Computed values

| Formula | Symmetry | System | lab value | Method | Ionization energy [eV] |
|---|---|---|---|---|---|
| 10H-I2Pb | P3m1 | two-dimensional crystal, 3 monolayers | - | HSE06@PBE | 6.7 |
| As2GaIn2Sb | Imm2 | (010) face, 12.9 Å slab | - | DFT (PBEsol) | 4.6 |
| CaF2 | Fm-3m | (111) surface, 15.6 Å film | CaF2 (Fm-3m): ionisation energy 11.96 eV (printed as work function, counted from valence band top) | DFT (PBE) | 8.1 |
| BN | P-6m2 | two-dimensional crystal, 3 monolayers | - | revPBE | 5.7 |